DFT results

DFT-HSE06 run on monoclinic HfO2 (P21/c), Si on Hf's site next to interstitial Cu, charge 0, spin 1/2, about C1 symmetry, nucleus: O with 1 Cu at 2.08 Å and 3 Hf at 2.11 to 2.17 Å, 2.08 Å from the atom with the most spin finished: oxygen-17 hyperfine interaction tensor eigenvalue closest to zero = -44.1 MHz, principal component of A(¹⁷O) with the second-largest magnitude = -44.4 MHz, largest-magnitude principal value of the ¹⁷O hyperfine tensor = -66.8 MHz, core-polarization contribution to the ¹⁷O isotropic hyperfine coupling constant = 5.50 MHz
optB86b-vdW run on MoSSe bilayer undergoing AbA BcB → AbA CaC interlayer sliding, layers Se-Mo-S (lower) and S-Mo-Se (upper) counted from the bottom, under +2% biaxial strain, stacking listed bottom to top, anions in uppercase (remark: not checked against measurements) finished: a (fixed at the monolayer value for the given strain) = 3.290 Å, change in the electrostatic potential step (top vacuum minus bottom vacuum) = 153.3 mV, switchable P_2D (half the absolute change in vertical dipole per area) = 0.679 pC/m, second-order 2D elastic constant C11 of a single sheet = 109.5 N/m, second-order 2D elastic constant C12 of a single sheet = 25.3 N/m
DFT-r2SCAN run on hafnium zirconate (Pc), La-F pair (La_{Hf}–F_{O}), ferroelectric orthorhombic phase with alternating (001) planes of Hf and Zr, q = -2, at the O site neighboring 2 Zr at 2.04–2.16 Å and 1 Hf at 2.13 Å (remark: such values missed their lab check) finished: initial-state O 1s core-level binding energy shift relative to the pristine crystal for an atom 2.2 Å from the defect center = -0.37 eV, initial-state O 1s core-level binding energy shift relative to the pristine crystal for an atom 2.3 Å from the defect center = -0.19 eV, initial-state O 1s core-level binding energy shift relative to the pristine crystal for an atom 2.4 Å from the defect center = -0.58 eV, initial-state O 1s core-level binding energy shift relative to the pristine crystal for an atom 2.6 Å from the defect center = -0.49 eV, initial-state O 1s core-level binding energy shift relative to the pristine crystal for an atom 2.8 Å from the defect center = -0.54 eV, initial-state O 1s core-level binding energy shift relative to the pristine crystal for an atom 3.2 Å from the defect center = -0.11 eV
RPBE run on Ti diffusion along the Σ5 (001) twist grain boundary in fcc Rh (remark: the same calculation in r2SCAN missed its lab check; may depend on the cell's width) finished: ΔE of the Ti interstitial or interstitialcy vs. the most stable Ti configuration there = 1.53 eV